isolated Br⁰–Pt⁰ atom pair, state: lowest found, energy reference: free atoms; scalar-relativistic r²SCAN (remark: not checked against measurements); interatomic potential at 0.35 Å 9320.0 eV; interatomic potential at 0.4 Å 6412.2 eV; interatomic potential at 0.45 Å 4522.9 eV; interatomic potential at 0.5 Å 3219.4 eV; interatomic potential at 0.6 Å 1694.4 eV; interatomic potential at 0.7 Å 964.5 eV
polar Pca2₁ phase of ZrO2 with 12.5 cat.% La and compensating vacancies on 3.12% of O sites, fully relaxed Zr28La4O62 supercell, one special quasi-random structure; GGA-PBEsol (remark: not checked against measurements; the polar phase is strongly distorted); computed energy band gap (counting any defect levels) 3.57 eV
amorphous Si36N22C28H54 (SiCN:H, [H] = 39 at.%), one HF molecule, diffusion bottleneck in a single cell, its center 2.02 Å from the closest atom of the guest-free glass, closest contact d(H···H) = 1.86 Å; r²SCAN+rVV10 (remark: not checked against measurements; the glass is a bond-switching model; for the intact gas, which may also react with the glass; a lower path may be missing); permeation barrier (highest point on the lowest-barrier path through the glass, relative to the free gas) -0.20 eV; Ea for diffusion (highest transition state on the easiest route through the glass vs. the most stable site) 0.54 eV; ZPVE contribution to the permeation energy barrier 0.04 eV
monoclinic HfO2 in P21/c, Ba–Si defect pair (Ba_Hf–Si_Hf), charge -2, C1 symmetry, local vibrational mode: the highest of 2, mainly a stretch of O-Si; RPBE at r²SCAN's lattice (remark: its lab check passed, but had no case like this); mode frequency (harmonic) 877 cm-1
Pbcn Hf0.5Zr0.5O2 (111) slab in vacuum (5 cation layers), 4.9 x 5.7 x 5.2 Å reference cell for hkl, interleaved Hf and Zr planes, top and bottom surfaces each with 2 H2O adsorbed per 48 Å² cell; r²SCAN+rVV10 (remark: not checked against measurements; sensitive to the arrangement of H); average cation Bader charge in cation layer 1 (counted from the surface with the higher vacuum level) 2.66 e; average cation Bader charge in cation layer 2 (counted from the surface with the higher vacuum level) 2.68 e; average cation Bader charge in cation layer 3 (counted from the surface with the higher vacuum level) 2.68 e; average cation Bader charge in cation layer 4 (counted from the surface with the higher vacuum level) 2.68 e; average cation Bader charge in cation layer 5 (counted from the surface with the higher vacuum level) 2.66 e
TS(SiHCl3 + Si2H6 → SiH3SiCl3 + SiH4, gas-phase silylation), singlet reaction channel; ωB97X-D3(BJ); modulus of the imaginary frequency ω‡ 265 cm-1; Si-Si bond length, additional bond between the reaction partners 2.50 angstrom; additional inter-reactant Si–Si bond order (Mayer) 0.49; Hirshfeld fragment charge (first reactant) -0.13 e
one-layer-thick 2D MoS2, one impact of a neutral 75 eV Ar atom, normal incidence, aimed 0.1 Å from the center of the widest gap in the top layer, impact parameters 1.73 and 1.87 Å to two top-layer S atoms, slab temperature 0 K, depth measured from the topmost host atom (negative above it); r²SCAN molecular dynamics (remark: one trajectory, not a mean); distance of the incident particle from the nearest target atom 22.6 fs into the simulation 2.03 angstrom; distance of the incident particle from the nearest target atom 31.3 fs into the simulation 1.93 angstrom; distance of the incident particle from the nearest target atom 40.5 fs into the simulation 1.93 angstrom; distance of the incident particle from the nearest target atom 53.7 fs into the simulation 3.03 angstrom; distance of the incident particle from the nearest target atom 62.1 fs into the simulation 4.05 angstrom
Cl at the Σ3 (112)[1-10] symmetric tilt grain boundary (coherent twin) in bcc Mo, substitutional at Mo site, 8.22 solute atoms/nm²; PBEsol + Landauer transport (remark: the same calculation in r2SCAN missed its lab check on pure metals' clean boundaries; the solute changed the boundary's structure); additional specific resistance due to the solute 0.364 fΩ m²; Sharvin-corrected specific resistance 1.01 fΩ m²; average electron reflection coefficient 55.5 %; area-normalised Landauer conductance, G/A 0.5514 ×10¹⁵ S/m²
amorphous InGaZnO4 generated with a cooling rate of 270 K/ps, Zn atom (bonded to 4 O; 3.66 Å from the defect) at interstitial H (charge +1; as a hydroxyl; nearest metals Ga at 2.3 Å, Ga at 2.5 Å, In at 3.2 Å, Ga at 3.4 Å and In at 3.5 Å); LAK on r²SCAN geometries (remark: such values missed their lab check; a learned potential made the glass; includes a lasting rearrangement of the glass); zinc-67 quadrupolar coupling C_Q 19.2 MHz
amorphous Al2O3 with 7.2 OH per 100 Å² of surface, isopropoxodimethylaluminium adsorbed on a full inhibitor layer of bis(dimethylamino)dimethylsilane (bound by SiMe2(NMe2)2 + H* → SiC4H12N* + C2H7N; 1.8 per nm²), less one molecule per cell,, 1.11 nm² supercell, gas pressure 10 Pa; transition-state theory on r²SCAN+rVV10 (remark: not checked against measurements; one patch of a glass that a learned potential made; the slab has a lower form; with estimated vibrations); log10 of the equilibrium site occupancy (fraction of sites) by the intact molecule at 250 °C, neglecting reactions 0.0
rupture of the Si–N linkage of Si(OH)3–NH2 (a molecular model of silicon nitride) by HF and H3O⁺ acting together in water, explicit solvation by 3 extra waters, 1 molar etchant in preassociated form, associative channel; PBE0-D3(BJ)/SMD//B3LYP-D4 (remark: this method missed its lab check; ωB97M-V's Si-N barriers are far below those from measured etch rates); Gibbs free energy barrier at 25 °C (largest rise from the reactants or any preceding minimum) 27.7 kJ/mol; log₁₀(k_TST/s⁻¹) per bond (25 °C, [preassociated etchant] = 1 M) 7.9
ZnF2(110) surface, reaction Zn(OCH3)* + F* → Zn vacancy + ZnF(OCH3)(g) at a top Zn atom (originally bonded to 5 F), simulation cell with a 1.65 nm² cross-section parallel to the surface; HSE06-D3(BJ)//r²SCAN+rVV10 (remark: not checked against measurements); desorption energy of the volatile etch product 3.91 eV
aqueous-phase scission of the silicon–oxygen bond in Si(OSiH3)3-OH (a molecular model for SiO2) by HCl, 3 additional explicit water molecules, 1 M preassociated etchant, direct pathway without adduct formation; LC-ωPBE-D3(BJ)/SMD//B3LYP-D4 (remark: this method missed its lab check); Gibbs free energy barrier at 25 °C (largest rise from the reactants or any preceding minimum) 79.4 kJ/mol; log₁₀(k_TST/s⁻¹) per bond (25 °C, [preassociated etchant] = 1 M) -1.1
YF3(010) surface, reaction Y* + 3 F* + NH3(g) → Y vacancy + YF3(NH3)(g) at a top Y atom (originally bonded to 8 F), simulation cell with a 1.66 nm² cross-section parallel to the surface; r²SCAN+rVV10 (remark: not checked against measurements); overall ΔE per removed atom 5.20 eV
4H-CSi, Al–O defect pair (Al_Si–O_i), 4H polytype, charge 0, spin 1/2, on the quasi-cubic site of Si, about Cs symmetry, nucleus: C with 1 O at 1.37 Å, 2 Si at 1.82 Å and 1 Al at 2.36 Å, with the most spin; HSE; smallest-magnitude principal value of the ¹³C hyperfine tensor 9.95 MHz; middle principal component of the carbon-13 HFC tensor (ordered by magnitude) 13.4 MHz; A(¹³C) principal value (largest in magnitude) 212 MHz; part of the ¹³C hyperfine constant a_iso due to core-electron spin polarization -76.4 MHz
gallium arsenide GaAs, Mg incorporated on the Ga sublattice, lowest-energy configuration for each charge state; r²SCAN; elastic dipole P at charge -1, Fermi level at the valence band maximum, with Pij = P δij (positive for expansion of the host) 3.1 eV
gas-phase dissociation ScH(NHMe)2 → ScH(NHMe) + NHMe; r²SCAN-D4//ωB97X-D3(BJ) (remark: not checked against measurements); BDE(0 K) 3.92 eV
amorphous Ga-Zn oxide (Ga:Zn = 1:2), O atom (neighbours Ga at 1.83 Å (which has 3 O), Zn at 2.00 Å (4 O), Zn at 2.07 Å (4 O), Ga at 2.13 Å (5 O); 2.98 Å from the defect) at an O vacancy (charge +1; the missing O was bonded to 2 Ga and 1 Zn; nearest metals Ga at 1.7 Å, Ga at 1.7 Å, Zn at 2.2 Å, Zn at 2.7 Å and Zn at 3.6 Å); LAK on r²SCAN geometries (remark: not checked against measurements; a learned potential made the glass; this form is never the stable one in HSE06); one-third of the trace of the ¹⁷O hyperfine tensor -32.7 MHz; principal value of A(¹⁷O) with the smallest magnitude -18.6 MHz; ¹⁷O hyperfine principal value (intermediate in magnitude) -19.2 MHz; principal value of A(¹⁷O) with the largest magnitude -60.3 MHz
gaseous Mo(PF3), name: (trifluorophosphine)molybdenum; binary-encounter-Bethe (BEB) theory on Hartree-Fock orbitals with an ωB97M-V threshold (remark: not checked against measurements; Hartree-Fock's electronic state may differ from DFT's; a ground state's spin is unsure); total electron-impact ionization cross section at the peak 11.2 Å²; electron energy at the ionization cross section maximum 86 eV
isolated B⁰–Ar⁰ atom pair, lowest-lying state found, classical elastic scattering, repulsive part of the interaction, vs. relative kinetic energy; scalar-relativistic Hartree-Fock (remark: not checked against measurements); transport cross-section σtr at E = 100 eV 2.10 Å²; transport cross-section σtr at E = 300 eV 1.03 Å²; transport cross-section σtr at E = 1000 eV 0.395 Å²; transport cross-section σtr at E = 3000 eV 0.145 Å²
diamond (C), Al on a lattice site, in the q = -1 charge state; r²SCAN + T-matrix (remark: not checked against measurements); ν_res for phonon scattering 12 THz
a-In-Zn-O (cation ratio In:Zn = 1:3), O atom (bonded to 4 Zn; 2.99 Å from the defect) at interstitial H (charge -1; as a hydroxyl; nearest metals Zn at 2.4 Å, In at 2.5 Å, Zn at 2.6 Å, In at 2.6 Å and Zn at 2.8 Å); LAK on r²SCAN geometries (remark: such values missed their lab check; a learned potential made the glass; metals trap two of the electrons, and in HSE06 such forms are almost never as stable as charge +1; includes a lasting rearrangement of the glass); ¹⁷O quadrupole coupling constant (C_Q) 2.20 MHz
β-Ga2O3 (C2/m) with 2.78% F occupancy of the O sublattice (N_F = 1.6×10²¹ cm⁻³), neutral dopant in a periodic supercell, site coordinated by 3 Ga (1 tetrahedral), undoped r2SCAN lattice parameters, Cs site symmetry, without SOC; LAK on r²SCAN geometries (remark: the same calculation in HSE06 missed its lab check; another form is close in energy, and other methods may prefer it); EF relative to the VB edge 4.476 eV; increase in the optical gap ΔEg,opt 1.244 eV; optical effective mass of electrons m*_opt 0.486 m0; unscreened plasma energy ħω_p 2.12 eV
beta-Si3N4 in P63/m, As on Si's site, net spin 1 μB at charge 0 and 0 μB at charge -1, in a metastable form at charge -1; DD-r²SCAN (remark: one charge is never the lowest (negative U); such values missed their lab check); lattice relaxation energy in charge state 0, starting from the relaxed structure of charge state -1 1.49 eV; lattice relaxation energy in charge state -1, starting from the relaxed structure of charge state 0 1.37 eV
isolated N⁰–Ga⁰ atom pair, state: lowest found, energy reference: free atoms; scalar-relativistic CCSD(T) (remark: not checked against measurements); interatomic potential at 0.4 Å 861.3 eV; interatomic potential at 0.45 Å 603.3 eV; interatomic potential at 0.5 Å 431.0 eV; interatomic potential at 0.6 Å 233.7 eV; interatomic potential at 0.7 Å 135.3 eV; interatomic potential at 0.8 Å 81.55 eV
a-InGaZnO (In:Ga:Zn = 4:2:3), O atom (bonded to 3 In and 1 Zn; 3.10 Å from the defect) at an O vacancy holding one H (charge -1; as H on metal; the missing O was bonded to 1 In, 1 Ga and 2 Zn; nearest metals Zn at 1.6 Å, In at 2.0 Å, In at 2.2 Å, Zn at 2.3 Å and Ga at 3.0 Å); r²SCAN (remark: such values missed their lab check; a learned potential made the glass; it may ionize in a larger cell; metals trap two of the electrons, and in HSE06 such forms are almost never as stable as charge +1); ¹⁷O quadrupole coupling constant (C_Q) 2.73 MHz; asymmetry parameter η of the electric field gradient tensor 0.57
AlN(0001) with NH3 adsorbed on a quarter of the first-layer Al atoms and NH2 on all the others, surface N atom (bonded to 2 H, N and Al; donating 2 H bonds to N; level with the adsorbate-free surface's top heavy atom) beside reacted F2 (split into HF (with H from the slab, with no bond to the surface) and F (on Al)), at a coverage of 1.00/nm²; r²SCAN ΔSCF on r²SCAN+rVV10 geometries (remark: its lab check passed, but had no case like this; the slab has an unscreened polarization field; the slab's own field lowers the top's lines by roughly 0.55 eV against the substrate's; other products may be lower); N 1s core-level binding energy (CLBE, from the surface's pre-adsorption vacuum level, aligned to one measured peak) 404.21 eV; N 1s BE shift from the substrate signal 3.51 eV; ΔBE_initial(N 1s) vs. substrate peak 2.54 eV
Ir4 cluster on Ta(110), most stable configuration found, no reaction with the surface; RPBE (remark: the same calculation in r2SCAN+rVV10 missed its lab check); average adatom–adatom binding energy per atom of the cluster, isolated-adatom reference (positive = attractive) -0.17 eV; single-atom removal energy, referenced to an isolated adatom on the surface -0.12 eV; formation energy per atom relative to the bulk metal -0.91 eV; per-atom atomization energy of the supported cluster, to free atoms and the bare surface 7.44 eV
gaseous SiH3(hmds)⁺, doublet, cation of: (bis(trimethylsilyl)amino)silane; ωB97X-D3(BJ); silicon–hydrogen distance (centre to ligand) 1.477 angstrom; silicon–nitrogen distance (centre to ligand) 1.799 angstrom; smallest H-Si-H angle (at the central atom) 112 degrees; largest H-Si-H angle (at the central atom) 113 degrees; smallest H-Si-N angle (at the central atom) 105 degrees; largest H-Si-N angle (at the central atom) 109 degrees
Si(100)-2×1:Cl, with a single Cl on every dimer atom, aniline adsorbed, cell footprint 1.18 nm²; optB88-vdW//r²SCAN+rVV10 (remark: not checked against measurements); molecular adsorption energy (negative if bound) -0.50 eV
a-In-Zn-O (cation ratio In:Zn = 1:2), O atom (bonded to 1 In and 3 Zn; 3.19 Å from the defect) at interstitial H (charge +1; as a hydroxyl; nearest metals Zn at 2.4 Å, Zn at 2.6 Å, Zn at 2.6 Å, In at 2.7 Å and In at 2.8 Å); r²SCAN (remark: such values missed their lab check; a learned potential made the glass); ¹⁷O quadrupole coupling constant (C_Q) 2.16 MHz; asymmetry parameter η of the electric field gradient tensor 0.76
gas-phase silylation Nb((CH3)3CN)(N(CH3)2)3 + SiH4 → Nb((CH3)3CN)(N(CH3)2)2(SiH3) + HN(CH3)2; ωB97M-V//ωB97X-D3(BJ) (remark: not checked against measurements); 298 K activation enthalpy for the singlet channel measured from the separated-reactant asymptote 116.7 kJ/mol